Compound	Space group	Functional	Surface energy per unit area [J m⁻²]
Sc₃Te₄ (0001)	R3̄m, No. 166	r²SCAN+rVV10	0.16
GaCu₆Ge (113)	P4/mmm, No. 123	r²SCAN	1.22
WEr₃N₃ (110)	P4/nmm, No. 129	r²SCAN	1.55
SnInScZnO₆ (0001)	R3, No. 146	r²SCAN	1.52